With LDA on rescaled PBEsol geometries, we obtain for the Ni (553) surface [No. 225] (unreconstructed, vicinal to (111)) (remark: not checked against measurements) a work function of 5.24 eV. In the lab, Ni (Fm-3m) shows a work function of 5.1 eV (measured in UHV).